First-principles data

DFT (LDA) gives a 2D sheet of Ge2SSe (+4% uniaxial strain along a shortest lattice vector) an electron affinity of 3.76 eV. r²SCAN+rVV10 gives a 2D sheet of SnZrS4 an electron affinity of 5.24 eV. LAK gives a 2D sheet of AgInI2 (+1.6% uniaxial strain along a shortest lattice vector) an electron affinity of 3.20 eV. rSCAN predicts that a sheet of AlBP2 has an electron affinity of 3.62 eV.